First-principles data

Crystal & Symmetry & System & Theory & Result \\
\hline
ZrTe5 & Cmcm & +0.75% uniaxial strain along [001] & r²SCAN+D3(BJ) & d$_{max}$ from Zr to its first coordination shell 2.992 angstrom; average transverse strain -0.136 % \\
ZrS3 & Cmcm & +0.5% uniaxial strain along [001] & HSE06+D3 & d$_{max}$ from Zr to its first coordination shell 2.712 angstrom; average transverse strain -0.121 % \\
AlNZr$_{3}$ & Cmcm & ε_[001] = +1.5%, uniaxial & r2SCAN & d$_{max}$ from Zr to its first coordination shell 2.335 angstrom; average transverse strain -0.392 % \\
Hf$_{4}$S$_{2}$Se$_{10}$TiZr & P1 & (001) plane strained biaxially by +1% & r²SCAN+D3(BJ) & d$_{max}$ from Zr to its first coordination shell 2.693 angstrom; relative change in the (001) interplanar spacing -0.470 % \\